Calculations on GaO4P (space group R-3) with r2SCAN meta-GGA yield a Vzz at the Ga nucleus of 1.67 ×10²¹ V/m², a η of the EFG at Ga of 0.71, a Ga quadrupolar coupling constant CQ (absolute value) of 6.89 MHz, a highest zero-field quadrupole resonance frequency of the Ga nuclei of 3.72 MHz, a Vzz at the P nucleus of 0.75 ×10²¹ V/m² and a η of the EFG at P of 0.50.